Computed values

EtOH adsorbed on bare tetragonal SrTiO3(001), SrO-ended, coverage 0.83 per nm², reacted: split into C2H5O (on Sr) and H (on O), 1 O-H bond opened / rev-vdW-DF2//r²SCAN+rVV10 (remark: not checked against measurements; the real surface's reconstruction is left out) / reactive adsorption energy from the gas (negative if exothermic): -1.46 eV
otherwise H-covered Si0.25Ge0.75(001)-2×1, band of the antisymmetric B-H stretch of BH2 bonded to two Si (one mode per cell) at the reacting site after the step B2H6(g) → BH3* + BH3(g) (at the two atoms of one dimer (bare Si and bare Si)), 2.5 nm² cell / rev-vdW-DF2 (remark: not checked against measurements; the product may have lower forms) / infrared intensity (per cell, field normal to the surface): 0.0 km/mol
corundum (alumina), Mg–Zn complex (Mg_Al–Zn_Al), charge +1, spin 3/2, about C1 symmetry, nucleus: O with 3 Al at 1.87 to 2.06 Å and 1 Mg at 2.33 Å, with the most spin / HSE06 hybrid DFT / principal ¹⁷O hyperfine value (smallest in size): 20.7 MHz / principal ¹⁷O hyperfine value (middle in size): 20.8 MHz / principal ¹⁷O hyperfine value (largest in size): -91.2 MHz / core-polarization part of the isotropic ¹⁷O hyperfine coupling: 31.3 MHz
zinc-blende gallium phosphide, Zr replacing Ga (Zr_Ga), charge -1, spin 1, about Td symmetry, nucleus: P with 3 Ga at 2.33 to 2.34 Å and 1 Zr at 2.51 Å, 2.51 Å from the atom with the most spin, mean of 4 alike / PBEsol on HSE06 geometries (remark: a mean over unlike nuclei or directions) / net spin on the atom (in its Voronoi cell): 0.064 electrons